DFT results

formula, space group, functional, highest LO frequency of the IR-active modes [cm^-1]
BaMg2Si2O7, No. 15, r²SCAN, 1059